Computed values

Formula; Symmetry; Case; Functional; Remark; Result
Si; -; C–Au complex (CSi–AuSi), charge -1, spin 1, about C3v symmetry, nucleus: C with 3 Si at 1.92 Å and 1 Au at 2.26 Å, part of the defect, 2.26 Å from the atom with the most spin; r2SCAN on HSE06 geometries; in a test radical the isotropic part was over 25% off the all-electron value; "isotropic ¹³C hyperfine coupling a -3.23 MHz; axial ¹³C hyperfine coupling b (A∥ = a + 2b) -1.48 MHz"
amorphous oxide with a metal composition of In:Ga:Zn = 10:1:1; -; "Ga atom (neighbours O at 1.78, 1.80 and 1.86 Å; nearest metal Zn at 3.01 Å; 1.8 Å from the defect) at an O vacancy (charge +1; the missing O was bonded to 2 Ga and 1 Zn; nearest metals Ga at 1.8 Å, Ga at 1.9 Å, Zn at 2.1 Å, Ga at 3.2 Å and In at 3.5 Å)"; r2SCAN meta-GGA; "a learned potential made the glass; it may ionize in a larger cell; this form is never the stable one in HSE06"; "net s spin on the atom (in its PAW sphere) 0.032 electrons; net p spin on the atom (in its PAW sphere) 0.048 electrons; net d spin on the atom (in its PAW sphere) 0.011 electrons"
bare Ru(0001); -; "reaction [C6H17N2Si]* + CoCp(CO)2 → [C6H17N2Si]Co(C5H5)(CO)* + CO (CoCp(CO)2 = dicarbonyl(cyclopentadienyl)cobalt) at a full inhibitor layer of bis(dimethylamino)dimethylsilane (bound by SiMe2(NMe2)2 → SiC6H17N2* + ½ H2; 1.9 per nm²), 1.57 nm² cell, gas at 10 Pa"; transition-state theory on optB88-vdW//r2SCAN+rVV10; "not checked against measurements; its electronic state is in doubt; with estimated vibrations"; "log10 of the net rate per site in s⁻¹, ignoring competing reactions (150 °C) -16.1; log10 of the net rate per site in s⁻¹, ignoring competing reactions (250 °C) -13.4; log10 of the net rate per site in s⁻¹, ignoring competing reactions (350 °C) -11.5"
gas-phase reaction Rh(CH2CHCHCH2)Cp → Rh(CH2CHCHCH2) + Cp; -; -; r2SCAN+rVV10//PBE0-D3(BJ); not checked against measurements; reaction enthalpy at 298 K 440.9 kJ/mol
gas-phase dissociation H2 → H + H; -; parent molecule: hydrogen; PBE0-D3(BJ)//ωB97X-D3(BJ); not checked against measurements; bond dissociation energy at 0 K 4.24 eV
acid hydrolysis of the Si-N bond in the silicon oxynitride cluster model Si(NHSiH3)(OSiH3)(OH)-NHSiH3 by aqueous H3O⁺; -; 3 further explicit waters, etchant at 1 mol/L, associative path; B3LYP-D4/C-PCM; "this method missed its lab check; ωB97M-V's Si-N barriers are far below those from measured etch rates"; Gibbs energy rise at 25 °C (between the two points that set ωB97M-V's barrier) 61.4 kJ/mol
one Ti atom on free-standing pristine monolayer h-BN, at 4% biaxial tension; -; where it lands; r2SCAN+rVV10; -; "Bader charge of Ti 0.44 e; Hirshfeld moment of Ti 3.15 μB; net spin moment 4 μB; shortest Ti-N distance 2.47 Å; shortest Ti-B distance 2.48 Å"
oxygen vacancy near the a-HfO2/a-InGa3Zn2O8 interface; -; 2.0 Å into the amorphous HfO2 from interface 2, at a site bonded to 3 Hf; HISS; "one site in one model; one charge is only metastable; not converged with the cell's size; a lower structure may be missing; the same calculation in HSE06 missed its lab check"; transition level above valence band of amorphous InGa3Zn2O8 (+2/+1) 4.53 eV
gas-phase reaction Si(NHMe)(NMe2)3 → Si(NMe2)3 + NHMe; -; -; CCSD(T)//PBE0-D3(BJ); not checked against measurements; bond dissociation enthalpy at 298 K 438.5 kJ/mol
Mo; Im-3m; interstitial He (He_i) diffusion; r2SCAN meta-GGA; not checked against measurements; "migration barrier for diffusion in three dimensions (without zero-point energy) 0.08 eV; migration barrier for diffusion in three dimensions (with zero-point energy) 0.07 eV"
the gas-phase reaction SnCl2 + H2O → SnCl(OH) + HCl; -; -; CCSD(T)//ωB97M-V; "not checked against measurements; the saddle lies below the separated products; the barrier from the reactants' complex may be much higher"; activation enthalpy at 298 K (one step, from separated reactants) 26.3 kJ/mol
C; Fd-3m; Li on C's site, in its lowest form at each charge; HSE06 hybrid DFT; the spin is unsure; "transition level above valence band (0/-1) 2.36 eV; pressure coefficient of the transition level's height above the valence band (0/-1) -1 meV/GPa; pressure coefficient of the transition level's depth below the conduction band (0/-1) 7 meV/GPa"
fluorinated m-HfO2(-111) with 18.3 F/nm²; -; reaction Hf* + 4 F* + 2 PMe3(g) → Hf vacancy + HfF4(PMe3)2(g) at a top Hf atom (originally bonded to already come out onto the surface, 6.3 Å from its site, and has 6 F), in a rebuilt form of the surface, 1.31 nm² cell; RPBE//r2SCAN+rVV10; "not checked against measurements; the surface has many rebuilt forms, and lower ones may exist; the surface is metastable, as it has a lower form"; overall reaction energy per atom removed 0.28 eV
neutral H atom interacting with a neutral Bi atom in vacuum; -; lowest electronic state found, head-on collision, by centre-of-mass energy; scalar-relativistic ωB97M-V; "not checked against measurements; lacks spin-orbit coupling, which matters here"; "distance of closest approach (at 1 eV) 1.277 Å; distance of closest approach (at 3 eV) 1.194 Å; distance of closest approach (at 10 eV) 1.026 Å; distance of closest approach (at 30 eV) 0.815 Å; distance of closest approach (at 100 eV) 0.574 Å"
clean Cu(111); -; "bis(cyclopentadienyl)ruthenium adsorbed on a full inhibitor layer of butylphosphonic acid (bound by BuPO3H2 → PC4H10O3* + ½ H2; 5.4 per nm²), less one molecule per cell,, 1.48 nm² cell"; transition-state theory on rev-vdW-DF2//r2SCAN+rVV10; "not checked against measurements; the reference layer relaxed to a lower form; with estimated vibrations"; log10 of the rate constant of molecular desorption in s⁻¹ (150 °C) 12.6
the gas-phase dissociative electron attachment e⁻ + CH2=CHCN → CH2CCN⁻ + H; -; parent molecule: acrylonitrile; CCSD(T)//ωB97X-D3(BJ); not checked against measurements; thermochemical threshold energy at 0 K 2.54 eV